amorphous Ga-Zn oxide (Ga:Zn = 1:1), Zn atom (bonded to 4 O; 3.87 Å from the defect) at interstitial H (charge -1; as a hydroxyl; nearest metals Zn at 2.3 Å, Zn at 2.4 Å, Ga at 2.6 Å, Zn at 2.9 Å and Ga at 2.9 Å) by DFT-r2SCAN (remark: such values missed their lab check; a learned potential made the glass; metals trap two of the electrons; includes a lasting rearrangement of the glass) -> ⁶⁷Zn C_Q 12.9 MHz, quadrupolar asymmetry 0.35
amorphous Ga-Zn oxide (Ga:Zn = 1:5), Zn atom (bonded to 4 O; 3.25 Å from the defect) at an O vacancy holding one H (charge +1; as H on metal; the missing O was bonded to 1 Ga and 2 Zn; nearest metals Ga at 1.7 Å, Zn at 1.9 Å, Zn at 2.1 Å, Ga at 3.2 Å and Zn at 3.2 Å) by LAK on r2SCAN geometries (remark: such values missed their lab check; a learned potential made the glass) -> ⁶⁷Zn C_Q 47.8 MHz
amorphous GaZnO_x (Ga/Zn = 1/2), Zn atom (bonded to 4 O; 2.66 Å from the defect) at interstitial H (charge -1; as a hydroxyl; nearest metals Ga at 2.5 Å, Zn at 2.6 Å, Zn at 2.7 Å, Zn at 2.8 Å and Ga at 2.8 Å) by DFT-r2SCAN (remark: such values missed their lab check; a learned potential made the glass; metals trap two of the electrons, and in HSE06 such forms are almost never as stable as charge +1) -> ⁶⁷Zn C_Q 15.7 MHz, quadrupolar asymmetry 0.29
amorphous In-Zn oxide (In:Zn = 1:2), Zn atom (bonded to 5 O; 3.99 Å from the defect) at an O vacancy (charge +2; the missing O was bonded to 3 Zn; nearest metals Zn at 2.1 Å, Zn at 2.2 Å, Zn at 2.8 Å, Zn at 2.8 Å and Zn at 3.2 Å) by DFT-r2SCAN (remark: such values missed their lab check; a learned potential made the glass) -> ⁶⁷Zn C_Q 12.5 MHz, quadrupolar asymmetry 0.77